Simulation summary

Calculations on TiNi2Al9 (space group P-1, No. 2) with DFT (PBEsol) yield a density of 3.880 g/cm³, a mean distance to the nearest neighbour of 2.597 Å, a lattice constant a of 5.491 Å, a lattice constant b of 5.914 Å, a lattice constant c of 6.217 Å and a mean distance from Ni to its 12 nearest neighbours of 2.704 Å. With HSE06 hybrid DFT, we obtain for Cd2ZnTe3 (space group P3m1, No. 156) a calculated smallest direct gap of 1.573 eV. Calculations on LiIn4F5 (space group I4/m, No. 87) with SevenNet-0+D3(BJ) (machine-learned potential) yield a volume of 16 Å³ per atom. Calculations on PbHfSe3 (space group P-1, No. 2) with DFT (PBEsol) (remark: without LO-TO splitting) yield a highest zone-center phonon of 218 cm⁻¹. Calculations on CsK2Au3 (space group P4/mmm, No. 123) with r2SCAN meta-GGA yield a density of 6.742 g/cm³, a mean distance to the nearest neighbour of 3.440 Å, a lattice constant a of 4.059 Å, a lattice constant c of 11.99 Å and a mean distance from the K site to its 8 nearest neighbours of 3.406 Å. Calculations on Ca3AsBr3 (space group Pm-3m, No. 221) with r²SCAN+D3(BJ) (remark: without LO-TO splitting) yield a highest zone-center phonon of 204 cm⁻¹. Calculations on LaTaO4 (lanthanum tantalate) (space group Cmc2_1, No. 36) (-3.6% (010) biaxial strain, out-of-plane dimension fixed) with RS-DDH+SOC yield a calculated smallest direct gap of 5.425 eV. Calculations on Mg2PtPd (space group P4/mmm, No. 123) with HSE06 hybrid DFT (remark: without LO-TO splitting) yield a highest zone-center phonon of 320 cm⁻¹. With DFT (PBEsol), we obtain for MgAu2S4 (space group I41/a) a volume of 19 Å³ per atom. With r2SCAN meta-GGA, we obtain for In4N3As (space group P3m1) (-3.6% uniaxial strain along [0001]) a lattice constant a of 3.730 Å, a lattice constant c of 11.95 Å, a density of 6.647 g/cm³, a mean distance to the nearest neighbour of 2.206 Å and a mean transverse strain of 1.113 %. With HSE06 hybrid DFT, we obtain for Ti4AuAsC2 (space group P-6m2, No. 187) (remark: doubtful: it includes the strain energy of another functional's geometry) a formation energy of -0.9 eV per atom. Calculations on HgBe3STe3 (space group Amm2, No. 38) with r²SCAN+rVV10 yield a formation energy of -0.5 eV per atom. Calculations on L21 CrCo2Al ((001) plane strained biaxially by +2%) with PBEsol+SOC yield a magnetic moment of 0.7 μB per atom. Experimentally, unstrained CrCo2Al (Fm-3m) has a saturation moment per atom of 0.388 μB (at 4.2 or 5 K). With MACE-MPA-0 (machine-learned potential), we obtain for In2GaN3 (space group P3m1, No. 156) a volume of 15 Å³ per atom. With Tersoff (force field), we obtain for ordered Ge0.25Si0.75 (space group R-3, No. 148) (+1% (0001) biaxial strain, out-of-plane dimension fixed) an energy relative to the unstrained cell of 2.359 meV/atom and a mean in-plane stress, positive in tension of 1.947 GPa. With PET-OMat-S (machine-learned potential), we obtain for W2RuNi (space group P4/mmm) a formation energy of 0.0 eV per atom.